Calculated properties

Cu (#225), interstitial O paired with Ru substituting for Cu, 108-site cell, d_pair = 4.08 Å, 1 host neighbor in common, CN(O–Cu) = 6; r2SCAN; shortest O-Cu interatomic distance: 1.95 Å